| compound | symmetry | theory | density of states within about 0.4 eV of the Fermi energy [states/eV per atom] |
|---|---|---|---|
| ZrNb₅N₆ | R32 | vdW-DF3-opt1 | 0.299 |